Simulation summary

Task: estimate the G0W0@ωB97X-D3(BJ)//ωB97X-D3(BJ) result for gaseous SnF4(NHMe2) (name: (dimethylamine)tetrafluorotin) (remark: not checked against measurements).
Answer: binding energy of occupied level 8 (counted from the highest, with levels of like energy grouped) 15.3 eV, binding energy of occupied level 9 (counted from the highest, with levels of like energy grouped) 15.5 eV, binding energy of occupied level 10 (counted from the highest, with levels of like energy grouped) 16.0 eV, binding energy of occupied level 11 (counted from the highest, with levels of like energy grouped) 16.0 eV, binding energy of occupied level 12 (counted from the highest, with levels of like energy grouped) 17.0 eV and binding energy of occupied level 13 (counted from the highest, with levels of like energy grouped) 17.4 eV

Q: What does G0W0@ωB97X-D3(BJ)//ωB97X-D3(BJ) give for gaseous GaMe2(nBu) (name: butyldimethylgallium) (remark: not checked against measurements)?
A: The binding energy of occupied level 8 (counted from the highest, with levels of like energy grouped) is 13.9 eV, the binding energy of occupied level 9 (counted from the highest, with levels of like energy grouped) is 14.6 eV, the binding energy of occupied level 10 (counted from the highest, with levels of like energy grouped) is 15.8 eV, the binding energy of occupied level 11 (counted from the highest, with levels of like energy grouped) is 18.8 eV, the binding energy of occupied level 12 (counted from the highest, with levels of like energy grouped) is 20.8 eV and the binding energy of occupied level 13 (counted from the highest, with levels of like energy grouped) is 21.4 eV.

Q: What does G0W0@ωB97X-D3(BJ)//ωB97X-D3(BJ) give for gaseous HNO3 (name: nitric acid) (remark: not checked against measurements)?
A: The binding energy of occupied level 8 (counted from the highest, with levels of like energy grouped) is 20.2 eV, the binding energy of occupied level 9 (counted from the highest, with levels of like energy grouped) is 23.4 eV, the binding energy of occupied level 10 (counted from the highest, with levels of like energy grouped) is 34.1 eV and the binding energy of occupied level 11 (counted from the highest, with levels of like energy grouped) is 40.0 eV.

Task: estimate the G0W0@ωB97X-D3(BJ)//ωB97X-D3(BJ) result for gaseous TeHPh (name: hydrido(phenyl)tellurium) (remark: not checked against measurements).
Answer: binding energy of occupied level 8 (counted from the highest, with levels of like energy grouped) 14.7 eV, binding energy of occupied level 9 (counted from the highest, with levels of like energy grouped) 15.2 eV, binding energy of occupied level 10 (counted from the highest, with levels of like energy grouped) 15.6 eV, binding energy of occupied level 11 (counted from the highest, with levels of like energy grouped) 17.2 eV, binding energy of occupied level 12 (counted from the highest, with levels of like energy grouped) 18.9 eV and binding energy of occupied level 13 (counted from the highest, with levels of like energy grouped) 19.8 eV

Task: estimate the G0W0@ωB97X-D3(BJ)//ωB97X-D3(BJ) result for gaseous ZnEt2(NMe3) (name: diethyl(trimethylamine)zinc) (remark: not checked against measurements).
Answer: binding energy of occupied level 8 (counted from the highest, with levels of like energy grouped) 13.5 eV, binding energy of occupied level 9 (counted from the highest, with levels of like energy grouped) 13.5 eV, binding energy of occupied level 10 (counted from the highest, with levels of like energy grouped) 13.8 eV, binding energy of occupied level 11 (counted from the highest, with levels of like energy grouped) 13.9 eV, binding energy of occupied level 12 (counted from the highest, with levels of like energy grouped) 14.0 eV and binding energy of occupied level 13 (counted from the highest, with levels of like energy grouped) 14.3 eV

Task: estimate the G0W0@ωB97X-D3(BJ)//ωB97X-D3(BJ) result for gaseous In(acac)3 (name: tris(acetylacetonato)indium) (remark: not checked against measurements).
Answer: binding energy of occupied level 8 (counted from the highest, with levels of like energy grouped) 13.4 eV, binding energy of occupied level 9 (counted from the highest, with levels of like energy grouped) 13.5 eV, binding energy of occupied level 10 (counted from the highest, with levels of like energy grouped) 14.1 eV, binding energy of occupied level 11 (counted from the highest, with levels of like energy grouped) 14.2 eV, binding energy of occupied level 12 (counted from the highest, with levels of like energy grouped) 14.3 eV and binding energy of occupied level 13 (counted from the highest, with levels of like energy grouped) 14.5 eV

Task: estimate the G0W0@ωB97X-D3(BJ)//ωB97X-D3(BJ) result for gaseous CFCl3 (name: trichlorofluoromethane) (remark: not checked against measurements).
Answer: binding energy of occupied level 8 (counted from the highest, with levels of like energy grouped) 21.9 eV, binding energy of occupied level 9 (counted from the highest, with levels of like energy grouped) 26.1 eV, binding energy of occupied level 10 (counted from the highest, with levels of like energy grouped) 29.2 eV and binding energy of occupied level 11 (counted from the highest, with levels of like energy grouped) 39.6 eV

Q: What does G0W0@ωB97X-D3(BJ)//ωB97X-D3(BJ) give for gaseous SnMe3(OMe) (name: methoxotrimethyltin) (remark: not checked against measurements)?
A: The binding energy of occupied level 8 (counted from the highest, with levels of like energy grouped) is 15.0 eV, the binding energy of occupied level 9 (counted from the highest, with levels of like energy grouped) is 16.1 eV, the binding energy of occupied level 10 (counted from the highest, with levels of like energy grouped) is 21.4 eV, the binding energy of occupied level 11 (counted from the highest, with levels of like energy grouped) is 22.1 eV, the binding energy of occupied level 12 (counted from the highest, with levels of like energy grouped) is 22.6 eV and the binding energy of occupied level 13 (counted from the highest, with levels of like energy grouped) is 29.5 eV.

Task: estimate the G0W0@ωB97X-D3(BJ)//ωB97X-D3(BJ) result for gaseous AlH2Ph (name: dihydrido(phenyl)aluminium) (remark: not checked against measurements).
Answer: binding energy of occupied level 8 (counted from the highest, with levels of like energy grouped) 14.5 eV, binding energy of occupied level 9 (counted from the highest, with levels of like energy grouped) 15.0 eV, binding energy of occupied level 10 (counted from the highest, with levels of like energy grouped) 15.5 eV, binding energy of occupied level 11 (counted from the highest, with levels of like energy grouped) 17.2 eV, binding energy of occupied level 12 (counted from the highest, with levels of like energy grouped) 19.5 eV and binding energy of occupied level 13 (counted from the highest, with levels of like energy grouped) 23.4 eV

Q: What does G0W0@ωB97X-D3(BJ)//ωB97X-D3(BJ) give for gaseous GaH3(OMe2) (name: (dimethyl ether)trihydridogallium) (remark: not checked against measurements)?
A: The binding energy of occupied level 8 (counted from the highest, with levels of like energy grouped) is 17.4 eV, the binding energy of occupied level 9 (counted from the highest, with levels of like energy grouped) is 17.9 eV, the binding energy of occupied level 10 (counted from the highest, with levels of like energy grouped) is 22.4 eV, the binding energy of occupied level 11 (counted from the highest, with levels of like energy grouped) is 24.7 eV, the binding energy of occupied level 12 (counted from the highest, with levels of like energy grouped) is 25.1 eV and the binding energy of occupied level 13 (counted from the highest, with levels of like energy grouped) is 25.1 eV.

Task: estimate the G0W0@ωB97X-D3(BJ)//ωB97X-D3(BJ) result for gaseous GaH2(OMe) (name: dihydrido(methoxo)gallium) (remark: not checked against measurements).
Answer: binding energy of occupied level 8 (counted from the highest, with levels of like energy grouped) 26.6 eV and binding energy of occupied level 9 (counted from the highest, with levels of like energy grouped) 30.4 eV

Q: What does G0W0@ωB97X-D3(BJ)//ωB97X-D3(BJ) give for gaseous GaMe2(SiH3) (name: dimethyl(silyl)gallium) (remark: not checked against measurements)?
A: The binding energy of occupied level 8 (counted from the highest, with levels of like energy grouped) is 25.7 eV.